Computed values

Measurements on WO3 (phase not stated) find a band gap of 2.8 eV (orthorhombic). When WO3 (tungsten trioxide) [P-42_1m, no. 113] is calculated with r²SCAN+rVV10, the calculated widest gap near the Fermi level is 1.637 eV and the calculated gap between filled and empty levels is 1.637 eV. When a neutral interstitial B atom in gamma-molybdenum monocarbide [P-6m2, no. 187] (pure-element reservoirs, 36-atom supercell) is calculated with PBE, the defect formation energy is 0.44 eV.